Simulation summary

Q: What does optB88-vdW give for Zr2IrPtSi2 (space group Pmn21) (remark: doubtful: it includes the strain energy of another functional's geometry)?
A: The formation enthalpy is -1.08 eV per atom.

Q: What does HISS give for a thin (11-20)-oriented layer of BaPdP (about 8 Å thick (on the ordered crystal's own axes), with Ca for the outermost Ba)?
A: The calculated Eg^dir is 0.220 eV.

Task: estimate the DFT-LDA result for In substituting for Cd in CsMg₂Cd₂As₃ (space group Pmmm) (1 in 8) (remark: doubtful: it includes the strain energy of another functional's geometry).
Answer: substitution energy E_sub 0.45 eV

Task: estimate the DFT-LDA result for the (110) surface of VNi2Al (space group P4/mmm) (3.7 Å film).
Answer: net magnetization 0.18 μ_B/atom

Q: What does HLE16 give for Nb substituting for Zr in K₂Li₂ZrTe₄ (space group C222) (1 in 4)?
A: The total spin magnetic moment of the cell is 0.989 μ_B and the largest atomic spin magnetic moment is 1.130 μ_B.

Task: estimate the r2SCAN meta-GGA result for Co substituting for Cr (12-fold site) in LaCrOSe2 (space group C2/m) (1 in 6).
Answer: electronic DOS in a window of about ±0.4 eV centered on the Fermi energy 0.092 states/eV per atom, spin polarisation in the vicinity of the Fermi level 50.18 %, total spin magnetic moment of the cell 15.46 μ_B and largest atomic spin magnetic moment 3.093 μ_B

Task: estimate the AM05 result for Au substituting for Fe in L21 FeCo₂Ga (1 in 8).
Answer: electronic DOS in a window of about ±0.4 eV centered on the Fermi energy 0.617 states/eV per atom, spin polarisation in the vicinity of the Fermi level -27.56 % and largest atomic spin magnetic moment 2.735 μ_B

Q: What does rev-vdW-DF2 give for a thin (100)-oriented layer of Sc₂PdSi₂ (about 13 Å thick (on the ordered crystal's own axes), with Zr for the outermost Sc)?
A: The electronic DOS in a window of about ±0.2 eV centered on the Fermi energy is 0.539 states/eV per atom.

Q: What does DFT (PBEsol) give for Au substituting for Rh in CaRh₂P₂ (space group I4/mmm) (1 in 10)?
A: The electronic DOS in a window of about ±0.4 eV centered on the Fermi energy is 0.494 states/eV per atom.

Q: What does r2SCAN+D3(BJ) give for a freestanding sheet of As₂SSe₂ (space group R-3m) (3 layers)?
A: The calculated band gap is 0.78 eV.
As measured, bulk As2SSe2 (amorphous) has an optical gap of 1.62 eV (298 K, photon energy where absorption coefficient is about 8 cm-1, optical transmission).

Task: estimate the GAM result for TaNbFe₂Co₂Ga₂ (space group P-4m2).
Answer: net magnetization 0.25 μ_B/atom

Q: What does DFT (PBEsol) give for the (110) surface of Fe5PtPd3Ni (space group P4mm) (3.7 Å film)?
A: The net magnetization is 1.78 μ_B/atom.

Task: estimate the r2SCAN meta-GGA result for a (110)-oriented surface of HfMnIrRh (space group F-43m) (8.9 Å film).
Answer: net magnetization 1.11 μ_B/atom

Task: estimate the r2SCAN meta-GGA result for a (10-10)-oriented surface of MgZn₂O₃ (space group P-3m1) (5.2 Å film).
Answer: electron affinity 4.70 eV

Q: What does r2SCAN+SOC give for Sr₃NbAl₂O₉ (space group P-3m1)?
A: The electronic DOS in a window of about ±0.4 eV centered on the Fermi energy is 0.342 states/eV per atom.

Q: What does DFT (PBEsol) give for Ag₃Ga₂AlSe₆ (space group I-4)?
A: The formation enthalpy is -0.47 eV per atom.

Q: What does HISS give for SrPt₂ZnGe (space group I-4m2)?
A: The electronic DOS in a window of about ±0.2 eV centered on the Fermi energy is 0.401 states/eV per atom.

Task: estimate the vdW-DF result for Ba6Ni5O15 (space group R32).
Answer: largest atomic spin magnetic moment 1.489 μ_B

Q: What does optB86b-vdW give for a (11-20)-oriented surface of BaSrNCl (space group R3m) (15.7 Å film)?
A: The calculated Eg^dir is 0.840 eV.

Q: What does HSEsol give for a sheet of BiInSb2Se6 (space group Cm) (1 layer)?
A: The calculated Eg^dir is 1.584 eV and the hole effective mass mh* harmonically averaged over directions is 0.751 m_0.

Task: estimate the r2SCAN meta-GGA result for a neutral vacancy on the Cr sublattice in CrNi₆Sb (space group P4/mmm) (32-atom cell).
Answer: mean outward relaxation of the nearest neighbours around the defect -0.042 Å and maximum host-atom displacement 0.070 Å

Q: What does PET-OMAD-S (machine-learned potential) give for Ba₄AuAg₂ (space group C2/m)?
A: The Voigt–Reuss–Hill shear modulus is 9.56 GPa, the VRH Young's modulus is 24.71 GPa, the Hill-averaged Poisson ratio is 0.293, the longitudinal sound velocity vl (polycrystalline) is 2.360 km/s, the transverse elastic wave velocity in the polycrystal is 1.278 km/s and the Debye temperature (elastic) is 125.2 K.

Task: estimate the BEEF-vdW result for SrH₂S₂ (space group P-3m1).
Answer: average electron effective mass 0.40 m_0

Q: What does r2SCAN meta-GGA give for Hf substituting for Nb in Y₂NbIr₃ (space group P6₃/mmc) (1 in 6)?
A: The lattice parameter along the a axis is 5.624 Å, the lattice parameter c is 8.247 Å, the average distance from the impurity site to the 6 nearest atoms is 2.703 Å and the change in average atomic volume is 0.478 %.